DFT results

* reaction Ir(CO)(PH3)(g) → Ir(PH3)(g) + CO(g): r2SCAN-D4//ωB97X-D3(BJ) (remark: not checked against measurements) bond dissociation energy at 0 K 2.70 eV
* gas-phase reaction Al(CH3CH(CH2)CH3)2I → AlI + CH3CH(CH3)CH2CH2CH(CH3)CH3: rev-vdW-DF2//PBE0-D3(BJ) (remark: not checked against measurements) reaction enthalpy at 298 K 77.6 kJ/mol
* splitting of CCCCC* into co-products CCC* and C2* on the (10-15) face of ruthenium: r2SCAN+rVV10//rev-vdW-DF2 (remark: the same calculation in rev-vdW-DF2 missed its lab check) activation barrier from the adsorbed reactant 0.74 eV
* gas-phase reaction VEtCl3 → VCl3 + Et: a collision-limit estimate on ωB97M-V//PBE0-D3(BJ) (remark: not checked against measurements; unsure, as CCSD(T) disagrees) log10 of an upper bound on the high-pressure rate constant in s⁻¹ (200 °C) 2.3, log10 of an upper bound on the high-pressure rate constant in s⁻¹ (300 °C) 5.2, log10 of an upper bound on the high-pressure rate constant in s⁻¹ (400 °C) 7.3
* bare Ir(111) slab, Ga atom (bonded to 3 Cl, and to Ir of the surface) of intact adsorbed GaCl3, 0.98 nm⁻² coverage: r2SCAN ΔSCF on r2SCAN+rVV10 geometries (remark: its lab check passed, but had no case like this; its calibration, in a metal, may not carry over; at best metastable, as a reacted form is lower) core-level Ga 2p3/2 binding energy (from the Fermi level, calibrated to one measured line) 1116.79 eV
* wurtzite ZnO with 8.33% Li and 8.33% In on the cation sublattice, zero stress, one Zn40Li4In4O48 SQS supercell, coherent switching path through the planar layered-hexagonal structure: r2SCAN+rVV10 mean travel of the anions relative to the cations 1.169 Å, effective charge of an anion over its travel -2.00 e
* Mo3Si [Pm-3n], interstitial H, under 1 bar of H2, if no compound forms: r2SCAN+rVV10 on rescaled r2SCAN geometries (remark: not checked against measurements) log10 of the solubility in H atoms per host atom (100 °C) -18.3, log10 of the solubility in H atoms per host atom (400 °C) -11.6, log10 of the solubility in H atoms per host atom (800 °C) -8.4
* silicon on Co sites in the B20 CoSi(001) / N-terminated TiN(111) coincidence interface, one antisite atom per 1.15 nm², 6:15 coincidence of surface cells, 0° rotation, TiN strained by 1.5% and -2.4%: DFT (PBEsol) (remark: not checked against measurements; an idealized interface, with no sites tried inside the TiN; the interface was relaxed in a higher electronic state) segregation energy from a substitutional site in bulk CoSi (negative if bound) (most stable site) -2.98 eV
* amorphous InGaZnO4 generated with a cooling rate of 270 K/ps, H atom (of a hydroxyl; nearest O at 0.977 and 2.14 Å; its O has In at 2.10 Å (which has 6 O), In at 2.13 Å (5 O)) at an O vacancy holding two H (charge +2; as one H on metal and a hydroxyl; the missing O was bonded to 3 Zn; nearest metals Zn at 1.8 Å, Zn at 2.2 Å, Zn at 2.5 Å, Zn at 3.2 Å and In at 3.7 Å): LAK on r2SCAN geometries (remark: such values missed their lab check, which had only other elements; a learned potential made the glass) quadrupole coupling C_Q of ²H 0.262 MHz, field-gradient asymmetry η 0.07
* cluster of 4 Ru atoms on the bare GaN(10-10) surface, lowest-energy structure found, unreacted with the surface: r2SCAN+rVV10 (remark: this method missed its lab check; a larger cell may hold a lower, longer shape) binding energy per atom against isolated adatoms (positive if bound) 1.38 eV, energy to detach one atom as an isolated adatom 2.04 eV, energy per atom relative to the bulk metal 2.30 eV, binding energy per atom against free atoms (positive if bound) 4.37 eV, energy to split into adsorbed clusters of 2 and 2 atoms 1.14 eV
* SiO2 film on the Si(111) substrate, Si atom (bonded to 4 Si at 2.31 to 2.54 Å; 2.5 Å from the defect's centre; 1.6 Å into the Si from the interface) at interstitial H (charge -1; 0.6 Å into the amorphous SiO2 from the interface) in a stack: hybrid DFT (HSE06) (remark: one small model of the interface) intrinsic-atomic-orbital (IAO) charge of Si (ground state) -0.25 e
* wurtzite AlN with Ca on 4.17% of the cation sites and Ta on 2.08% of the cation sites, stress-free, one quasi-random Al45Ca2TaN48 cell, uniform polarization reversal through the layered hexagonal structure: DFT (r2SCAN) (remark: not checked against measurements) switching barrier 214.2 meV per formula unit, energy of the reversed state relative to the start, with the dopants left in place 1.8 meV per formula unit, spontaneous polarization (half the charge switched along c) 130.7 μC/cm²
* step with initial state cyclo[CCCHCHCCHCHCH]* and final state CCHCHCHCCHCHC* on Rh (111): harmonic transition-state theory on RPBE//rev-vdW-DF2 log10 of the forward rate constant in s⁻¹ (200 °C) 2.7, log10 of the forward rate constant in s⁻¹ (300 °C) 4.6, log10 of the forward rate constant in s⁻¹ (400 °C) 5.9, log10 of the backward rate constant in s⁻¹ (300 °C) -0.1
* nitrogen adatom on tungsten (110): RPBE (remark: not checked against measurements) adsorption energy from the free atom (negative if bound) -6.637 eV
* monoclinic (P21/c) HfO2 with La on 6.25% of the cation sites and compensating vacancies on 1.56% of the O sites, stress-free, one quasi-random Hf30La2O63 cell: DFT (PBEsol) (remark: not checked against measurements) shortest edge of the pseudocubic cell 5.121 Å, middle edge of the pseudocubic cell 5.217 Å, longest edge of the pseudocubic cell 5.286 Å
* amorphous SiO2 surface bearing 4.1 OH groups per nm², MoF6 adsorbed on a full inhibitor layer of acetic acid (bound by AcOH + OH* → C2H3O2* + H2O; 3.4 per nm²), 1.45 nm² surface unit cell, gas-phase pressure of 10 Pa: transition-state theory on rev-vdW-DF2//r2SCAN+rVV10 (remark: not checked against measurements; one patch of a glass that a learned potential made; the slab has a lower form; with estimated vibrations) log10 of the equilibrium fractional coverage by the intact molecule, ignoring reactions (400 °C) -13.1